We ran DFT (PBEsol) on SrCuP [P-6m2] and found that its energy of formation is -0.84 eV per atom.

We ran r2SCAN meta-GGA on Nb4SiBi2 [I4/mcm] and found that its energy of formation is -0.32 eV per atom.

When monoclinic Au₄Co₄Hf₃Ti₅ [No. 8] is calculated with vdW-DF (remark: doubtful: it includes the strain energy of another functional's geometry), the energy of formation is -0.33 eV per atom.

When InGeTe3 [P21/m] is calculated with HSE06 hybrid DFT (remark: doubtful: it includes the strain energy of another functional's geometry), the energy of formation is -0.14 eV per atom.

When ReCoSi [P-62m] is calculated with SCAN+rVV10 (remark: doubtful: it includes the strain energy of another functional's geometry), the energy of formation is -0.28 eV per atom.

When Sc2ZnO4 [Fd-3m] is calculated with SevenNet-l3i5 (machine-learned potential), the energy of formation is -2.91 eV per atom.

We ran PET-OMAD-S (machine-learned potential) on rhombohedral ordered Sn₀.₆Si₀.₁Ge₀.₃ [No. 160] and found that its energy of formation is 0.06 eV per atom.

When Rb2OsF6 [Fm-3m] is calculated with SevenNet-l3i5 (machine-learned potential), the energy of formation is -2.34 eV per atom.

When tetragonal Ag₅Au [No. 123] is calculated with HSE06 hybrid DFT (remark: doubtful: it includes the strain energy of another functional's geometry), the energy of formation is -0.01 eV per atom.

We ran DFT (PBEsol) on FePt8 [I4/mmm] and found that its energy of formation is -0.11 eV per atom.

We ran MACE-MPA-0 (machine-learned potential) on BaSrInGaO5 [Cm] and found that its energy of formation is -2.36 eV per atom.

When rhombohedral AuBa₄Pd₂ [No. 166] is calculated with MS-PBEl (remark: doubtful: it includes the strain energy of another functional's geometry), the energy of formation is -0.47 eV per atom.